DFT results

Compound  Space group  Theory  Result
RbCdSbS3  P21/m, no. 11  r2SCAN+rVV10  NN Sb–S separation 2.43 angstrom; NN Cd–S separation 2.52 angstrom; NN Rb–S separation 3.35 angstrom
Li2LaBiSe4  P2/m, no. 10  r2SCAN+rVV10  NN Li–Se separation 2.82 angstrom; NN Bi–Se separation 2.94 angstrom; NN La–Se separation 2.98 angstrom
Sr2Au4ZnAl3  P-4m2, no. 115  DFT (r2SCAN)  NN Au–Al separation 2.56 angstrom; NN Au–Zn separation 2.63 angstrom; NN Sr–Zn separation 3.43 angstrom
MgCoGa4  Pmma  DFT (r2SCAN)  NN Co–Ga separation 2.31 angstrom; NN Mg–Co separation 2.59 angstrom
MgInRhO4  P4122  DFT (r2SCAN)  NN Mg–O separation 2.00 angstrom; NN Rh–O separation 2.06 angstrom; NN In–O separation 2.16 angstrom
Na3TeF  Pm-3m  DFT (r2SCAN)  NN Na–F separation 2.33 angstrom; NN Na–Te separation 3.30 angstrom
Cs4Mg3Cl10  I4/mmm, no. 139  r2SCAN+rVV10  NN Mg–Cl separation 2.48 angstrom; NN Cs–Cl separation 3.47 angstrom
CsNaAsCl6  P312, no. 149  r2SCAN+rVV10  NN As–Cl separation 2.39 angstrom; NN Na–Cl separation 2.75 angstrom; NN Cs–Cl separation 3.42 angstrom
Sr4In2N  I41/amd, no. 141  DFT (r2SCAN)  NN Sr–N separation 2.52 angstrom; distance between nearest indium atoms 3.33 angstrom
Y3Cu2Ge3  Cmcm  DFT (r2SCAN)  NN Cu–Ge separation 2.45 angstrom; NN Y–Ge separation 2.95 angstrom
CsAg2Hg2F7  I4/mmm, no. 139  DFT (r2SCAN)  NN Hg–F separation 2.23 angstrom; NN Ag–F separation 2.37 angstrom; NN Cs–F separation 3.27 angstrom
Ta5VMn4  P4/mmm, no. 123  DFT (r2SCAN)  NN Ta–Mn separation 2.64 angstrom; NN Ta–V separation 2.72 angstrom
Cs2RbLaBr6  P21/c, no. 14  r2SCAN+rVV10  NN La–Br separation 2.92 angstrom; NN Rb–Br separation 3.29 angstrom; NN Cs–Br separation 3.59 angstrom
Sc7Hf  Fm-3m, no. 225  DFT (r2SCAN)  NN Sc–Hf separation 3.26 angstrom; distance between nearest scandium atoms 3.26 angstrom
BaMg4Ag  Pmma  DFT (r2SCAN)  NN Mg–Ag separation 2.70 angstrom; NN Ba–Ag separation 3.37 angstrom
C13H7ClF3NO2S  P-1, no. 2  r2SCAN+rVV10  NN C–H separation 1.08 angstrom; NN O–N separation 1.23 angstrom; NN C–F separation 1.34 angstrom; distance between nearest carbon atoms 1.38 angstrom; NN C–Cl separation 1.73 angstrom; NN C–S separation 1.75 angstrom